a 4-layer stack of WS2 in AbA BcB CbC BaB stacking, sites lettered from the bottom, anions in capitals | r²SCAN+rVV10 | separation of the closest atomic planes of layers 1 and 2 (numbered bottom to top): 3.129 angstrom | separation of the closest atomic planes of layers 2 and 3 (numbered bottom to top): 3.129 angstrom | separation of the closest atomic planes of layers 3 and 4 (numbered bottom to top): 3.129 angstrom
5-layer stack of WSe2 in AbA CaC BcB CaC AbA stacking, stacking listed bottom to top, anions in uppercase | r²SCAN+rVV10 | separation of the closest atomic planes of layers 1 and 2 (numbered bottom to top): 3.276 angstrom | separation of the closest atomic planes of layers 2 and 3 (numbered bottom to top): 3.269 angstrom | separation of the closest atomic planes of layers 3 and 4 (numbered bottom to top): 3.269 angstrom | separation of the closest atomic planes of layers 4 and 5 (numbered bottom to top): 3.276 angstrom
3-monolayer-thick MoS2 film stacked AbA/BcB/AbA, stacking listed bottom to top, anions in uppercase | DFT (LDA) (remark: not checked against measurements) | separation of the closest atomic planes of layers 1 and 2 (numbered bottom to top): 2.890 angstrom | separation of the closest atomic planes of layers 2 and 3 (numbered bottom to top): 2.890 angstrom
5-layer stack of BN in Ab Ca Bc Ca Ac stacking, stacking listed bottom to top, anions in uppercase | DFT (LDA) (remark: not checked against measurements) | separation of the closest atomic planes of layers 1 and 2 (numbered bottom to top): 3.227 angstrom | separation of the closest atomic planes of layers 2 and 3 (numbered bottom to top): 3.230 angstrom | separation of the closest atomic planes of layers 3 and 4 (numbered bottom to top): 3.230 angstrom | separation of the closest atomic planes of layers 4 and 5 (numbered bottom to top): 3.253 angstrom